crystal; symmetry; case; functional; remark; result
excess Mo atom in non-crystalline GeSe; -; total cell charge +5, mean over cells of the lowest-energy site; r2SCAN; "this method missed its lab check; a learned potential made the glass"; distance from Mo to its nearest atom 2.45 Å
SiC (silicon carbide); P6₃mc; molybdenum on the silicon sublattice at the Si core of a vacancy-type Frank partial, 4H polytype, b = 1/4[0001], ξ along ⟨11-20⟩, faulted (0001) plane, lowest-energy core among those searched, 12.3 Å line length per defect; r2SCAN; -; "distance from Mo to its nearest atom (at the core, charge 0) 2.06 Å; Löwdin charge of Mo (at the core, charge 0) 0.96 e; Hirshfeld moment of Mo (at the core, charge 0) 1.54 μB; distance of its best site from the core's centre (charge 0) 2.0 Å; excess Voronoi volume of its best site in the clean core (charge 0) 13.7 %"